Formula, Space group, Case, Theory, Result
(0001) trigonal PdAuIn2 surface, P-3m1, "top layer a half layer of Au, then In", r2SCAN, outward relaxation of surface Au atoms relative to the slab center -0.09 Å
(110) cubic BaBi3 surface, Pm-3m, "top layer a half layer of Bi, then BaBi", r2SCAN+rVV10, outward relaxation of surface Bi atoms relative to the slab center -0.50 Å
Rh2IrGa3, P4/mmm, "(001) surface, ending in half a plane of Ga over Rh, Ga and Ir", r2SCAN, outward relaxation of surface Ga atoms relative to the slab center -0.23 Å
(10-10) trigonal SrZn2F6 surface, P-31m, "top layer a half layer of SrF2, then Zn", r2SCAN, outward relaxation of surface F atoms relative to the slab center -0.04 Å; outward relaxation of surface Sr atoms relative to the slab center -0.59 Å